| formula | system | functional | remark | quadrupole coupling C_Q of ⁷¹Ga [MHz] |
|---|---|---|---|---|
| InGaZnO₄ in the amorphous phase | Ga atom (bonded to 4 O; 3.00 Å from the defect) at an O vacancy (charge 0; the missing O was bonded to 1 In and 2 Zn; nearest metals Zn at 1.9 Å, In at 1.9 Å, Zn at 2.3 Å, Ga at 2.8 Å and Ga at 3.0 Å) | LAK on r2SCAN geometries | such values missed their lab check; a learned potential made the glass | 12.4 |